We ran PBEsol on PtNi2 [P-3m1, no. 164] and found that its a-axis length is 2.629 Å and its c lattice constant is 6.154 Å.